At the r²SCAN level, an In atom (bonded to 5 O; 3.24 Å from the defect) at interstitial H (charge -1; as a hydroxyl; nearest metals In at 2.7 Å, In at 2.7 Å, In at 2.8 Å, In at 3.0 Å and In at 3.1 Å) in a-In2O3 (remark: not checked against measurements; a learned potential made the glass; it may ionize in a larger cell; metals trap two of the electrons, and in HSE06 such forms are almost never as stable as charge +1; without the cell's charged background, about 0.2 eV higher per unit of positive charge; with the core hole its sign may differ) shows an initial-state In 1s core-level binding energy shift relative to the In average in the defect-free film of -0.07 eV and an initial-state In 1s core-level binding energy shift relative to the same atom in the defect-free structure of 0.06 eV.

According to r²SCAN, an In atom (bonded to 6 O; 3.83 Å from the defect) at an O vacancy (charge 0; the missing O was bonded to 2 In and 2 Zn; nearest metals In at 1.6 Å, In at 1.9 Å, Zn at 2.4 Å, Zn at 3.1 Å and Ga at 3.6 Å) in low-density a-InGaZnO4 (ρ = 5.53 g/cm³) (remark: not checked against measurements; a learned potential made the glass; with the core hole its sign may differ) has an initial-state In 1s core-level binding energy shift relative to the In average in the defect-free film of -0.37 eV and an initial-state In 1s core-level binding energy shift relative to the same atom in the defect-free structure of -0.13 eV.

According to r²SCAN, an In atom (bonded to 4 O; to 5 O without the defect; 3.45 Å from the defect) at an O vacancy holding two H (charge 0; as two H on metals; the missing O was bonded to 2 Ga and 1 Zn; nearest metals Ga at 1.9 Å, Zn at 1.9 Å, Ga at 2.2 Å, Ga at 2.8 Å and In at 3.6 Å) in amorphous indium gallium zinc oxide with an atomic ratio of In:Ga:Zn = 2:1:1 (remark: not checked against measurements; a learned potential made the glass; includes a lasting rearrangement of the glass; with the core hole its sign may differ) has an initial-state In 1s core-level binding energy shift relative to the In average in the defect-free film of 0.79 eV and an initial-state In 1s core-level binding energy shift relative to the same atom in the defect-free structure of 0.33 eV.

According to r²SCAN, an In atom (neighbours O at 2.00, 2.05, 2.08 and 2.14 Å; nearest metal Zn at 2.86 Å; 2.61 Å from the defect) at interstitial H (charge +1; as a hydroxyl; nearest metals In at 2.6 Å, In at 2.7 Å, In at 2.8 Å, Ga at 2.8 Å and In at 3.0 Å) in amorphous indium gallium zinc oxide with an atomic ratio of In:Ga:Zn = 3:1:1 (remark: not checked against measurements; a learned potential made the glass; without the cell's charged background, about 0.2 eV higher per unit of positive charge; with the core hole its sign may differ) has an initial-state In 1s core-level binding energy shift relative to the In average in the defect-free film of 0.32 eV and an initial-state In 1s core-level binding energy shift relative to the same atom in the defect-free structure of 0.46 eV.

According to r²SCAN, an In atom (neighbours O at 2.06, 2.15, 2.18, 2.20 and 2.23 Å; nearest metal Zn at 2.95 Å; 3.83 Å from the defect) at interstitial H (charge +1; as a hydroxyl; nearest metals Zn at 2.3 Å, In at 2.6 Å, In at 2.7 Å, In at 2.8 Å and In at 2.9 Å) in amorphous In-Ga-Zn oxide (In:Ga:Zn = 5:1:3) (remark: not checked against measurements; a learned potential made the glass; without the cell's charged background, about 0.2 eV higher per unit of positive charge; with the core hole its sign may differ) has an initial-state In 1s core-level binding energy shift relative to the In average in the defect-free film of -0.08 eV and an initial-state In 1s core-level binding energy shift relative to the same atom in the defect-free structure of 0.33 eV.

According to r²SCAN, an In atom (bonded to 5 O; 2.23 Å from the defect) at an O vacancy (charge 0; the missing O was bonded to 2 In and 1 Ga; nearest metals Ga at 1.6 Å, In at 1.7 Å, In at 2.2 Å, Zn at 2.7 Å and Ga at 2.7 Å) in amorphous In-Ga-Zn oxide (In:Ga:Zn = 1:3:2) (remark: not checked against measurements; a learned potential made the glass; with the core hole its sign may differ) has an initial-state In 1s core-level binding energy shift relative to the In average in the defect-free film of 0.47 eV and an initial-state In 1s core-level binding energy shift relative to the same atom in the defect-free structure of 0.37 eV.

According to r²SCAN, an In atom (neighbours O at 2.10, 2.13, 2.21, 2.21, 2.23 and 2.36 Å; nearest metal Zn at 2.98 Å) in amorphous indium gallium zinc oxide with an atomic ratio of In:Ga:Zn = 4:2:3 (quenched sample no. 4, free of defects) (remark: not checked against measurements; a learned potential made the glass) has an initial-state In 1s core-level binding energy shift relative to the In average in the defect-free film of 0.03 eV.

At the r²SCAN level, an In atom (with a share of the trapped electrons; neighbours O at 2.24, 2.24, 2.26, 2.26 and 2.30 Å; nearest metal In at 3.07 Å; 1.87 Å from the defect) at an O vacancy (charge 0; the missing O was bonded to 3 In; nearest metals In at 1.3 Å, In at 1.9 Å, In at 2.6 Å, In at 3.6 Å and Zn at 3.8 Å) in amorphous In-Ga-Zn oxide (In:Ga:Zn = 3:1:2) (remark: not checked against measurements; a learned potential made the glass; with the core hole its sign may differ) shows an initial-state In 1s core-level binding energy shift relative to the In average in the defect-free film of 0.28 eV and an initial-state In 1s core-level binding energy shift relative to the same atom in the defect-free structure of 0.55 eV.

According to r²SCAN, an In atom (bonded to 6 O; 3.54 Å from the defect) at interstitial H (charge -1; as H on metal; nearest metals In at 1.8 Å, In at 2.2 Å, In at 2.5 Å, In at 3.0 Å and In at 3.1 Å) in In-Ga-O in the amorphous phase (In:Ga at. ratio 3:1) (remark: not checked against measurements; a learned potential made the glass; usually not the lowest form at this charge; without the cell's charged background, about 0.2 eV higher per unit of positive charge; with the core hole its sign may differ) has an initial-state In 1s core-level binding energy shift relative to the In average in the defect-free film of -0.53 eV and an initial-state In 1s core-level binding energy shift relative to the same atom in the defect-free structure of -0.04 eV.

According to r²SCAN, an In atom (bonded to 5 O; 3.77 Å from the defect) at interstitial H (charge -1; as a hydroxyl; nearest metals In at 2.5 Å, In at 2.6 Å, Zn at 2.6 Å, Zn at 2.7 Å and In at 2.9 Å) in amorphous indium gallium zinc oxide with an atomic ratio of In:Ga:Zn = 5:1:6 (remark: not checked against measurements; a learned potential made the glass; it may ionize in a larger cell; metals trap two of the electrons, and in HSE06 such forms are almost never as stable as charge +1; includes a lasting rearrangement of the glass; without the cell's charged background, about 0.2 eV higher per unit of positive charge; with the core hole its sign may differ) has an initial-state In 1s core-level binding energy shift relative to the In average in the defect-free film of 0.30 eV and an initial-state In 1s core-level binding energy shift relative to the same atom in the defect-free structure of 0.09 eV.